First-principles data

| compound | case | functional | remark | core-level Hf 4f7/2 binding energy (from the vacuum level of the adsorbate-free surface, calibrated to one measured line) [eV] |
|---|---|---|---|---|
| hydroxylated m-HfO2(-111) slab with 2.3 singly coordinated and 2.3 bridge-bonded OH groups per nm² of surface | surface Hf atom (bonded to 6 O, and to Cl of the adsorbate; 1.5 Å below the adsorbate-free surface's top heavy atom) beside intact adsorbed GeCl4, coverage 0.76 per nm² | PBEsol ΔSCF on r2SCAN+rVV10 geometries | its lab check passed, but had no case like this; its calibration, in a metal, may not carry over; at best metastable, as a reacted form is lower; less sure for a transition metal in a compound | 21.24 |